Simulation summary

We ran PBEsol ΔSCF on r2SCAN+rVV10 geometries on a surface Ru atom (bonded to 9 Ru, and to Cl of the adsorbate; level with the adsorbate-free surface's top heavy atom; one of 5 alike) beside the adsorbed product of the step TaCl5 → TaCl4* + Cl* on bare Ru(0001) slab (0.99 nm⁻² coverage) (remark: its lab check passed, but had no case like this; the product may have lower forms) and found that its Ru 3d5/2 core-level binding energy relative to E_F (calibrated against one experimental peak) is 279.77 eV and its ΔBE(Ru 3d5/2) vs. the substrate peak is -0.22 eV.